hexagonal Y$_{4}$As$_{2}$Se$_{3}$ (P-6m2, hexagonal); DFT (PBEsol); formation energy -1.4 eV per atom
trigonal GeGa$_{2}$Sb$_{2}$Te$_{7}$ (P3m1, trigonal); PET-MAD-S 1.6 (machine-learned potential) (remark: doubtful: it includes the strain energy of another functional's geometry); formation energy -0.2 eV per atom
trigonal ZrPtSe$_{4}$ (P-3m1, trigonal); r2SCAN meta-GGA (remark: doubtful: it includes the strain energy of another functional's geometry); formation energy -1.0 eV per atom
orthorhombic GaC$_{2}$N (Pmm2, orthorhombic); DFT (PBEsol); formation energy 0.6 eV per atom
tetragonal Co₂CeGeSi (I4mm); SCAN (remark: doubtful: it includes the strain energy of another functional's geometry); formation energy -0.6 eV per atom
hexagonal TaPbS$_{2}$ (P6$_{3}$/mmc, hexagonal); RPBE (remark: doubtful: it includes the strain energy of another functional's geometry); formation energy -0.8 eV per atom
SrPbHf2O6 (Pmm2); WC (remark: doubtful: it includes the strain energy of another functional's geometry); formation energy -3.1 eV per atom
hexagonal Ba$_{2}$CuSe$_{3}$ (P-6, hexagonal); DFT (PBE); formation energy -1.1 eV per atom